{"formula": "bare Ru(0001)", "case": "reaction Ru(EtCp)2 → C14H17Ru* + H* (by C-H scission; Ru(EtCp)2 = bis(ethylcyclopentadienyl)ruthenium) at a full inhibitor layer of trimethoxy(propyl)silane (bound by Si(nPr)(OMe)3 → SiC6H15O3* + ½ H2; 1.9 per nm²), less one molecule per cell,, 1.57 nm² cell", "xc": "r2SCAN+rVV10", "reacting C-H distance at the transition state [Å]": 1.37, "reacting H-Ru distance at the transition state [Å]": 1.74, "reacting C-Ru distance at the transition state [Å]": 2.20}